Calculations on Sn<sub>3</sub>Si<sub>6</sub>C (Imm2) (+1% isotropic strain within the (001) plane) with HSE12s yield a volume of 21.8 Å³ per atom.
With PET-OMat-S (machine-learned potential), we obtain for Ta<sub>3</sub>W<sub>2</sub>Mo (Cmmm) a shear modulus (Hill average) of 76.45 GPa, a Young's modulus (Hill average) of 206.7 GPa, a highest zone-centre vibration of the computed cell of 216.9 cm⁻¹, an energy of mixing from W5Mo and Ta5Mo in the Cmmm structure of -102.2 meV/atom, a Poisson's ratio (Hill average) of 0.352 and a longitudinal speed of sound in a polycrystal of 4.518 km/s.
Calculations on Sc2HgAl (P4/mmm) with r2SCAN meta-GGA yield a density of 6.454 g/cm³, a mean distance to the nearest neighbour of 2.971 Å and a mean distance from Hg to its 8 nearest neighbours of 3.016 Å.
Calculations on SrTiF<sub>5</sub> (C2/c) (at a pressure of 1.5 GPa) with evGW0@r²SCAN yield a computed band gap of 5.86 eV.
Calculations on Mg<sub>3</sub>Cd<sub>2</sub>ZnSe<sub>6</sub> (P3m1) (in the unit cell of Mg<sub>3</sub>Cd<sub>2</sub>ZnS<sub>6</sub>) with DFT (PBEsol) yield a computed band gap of 1.35 eV.
With rVV10, we obtain for W<sub>3</sub>MoS<sub>4</sub>O<sub>4</sub> (Pm) (uniaxial strain ε = -1% along [100]) a volume of 15.0 Å³ per atom.
Calculations on ZrPb (Cmcm) with HSE06 hybrid DFT yield a density of states within about 0.2 eV of the Fermi level of 0.412 states/eV per atom.
Calculations on Ti<sub>2</sub>N<sub>2</sub>O (I4/mmm) with WC yield an energy of formation of -2.22 eV per atom.
Calculations on OI<sub>2</sub> (I4<sub>1</sub>/amd) with DFT-LDA (remark: doubtful) yield a lowest optical phonon at the zone centre (negative if imaginary) of 39.29 cm⁻¹.
Calculations on Sb<sub>3</sub>GaPAs<sub>3</sub> (R3m) (in the unit cell of In<sub>3</sub>GaPAs<sub>3</sub>) with DFT (PBEsol) yield a computed band gap of 0.00 eV.
With DFT (PBEsol), we obtain for CaMgAu<sub>2</sub>Al (I-4m2) a bulk modulus of 74 GPa.
Calculations on Hf4ZnAlC2 (P-6m2) with DFT (PBEsol) yield a volume of 16.1 Å³ per atom.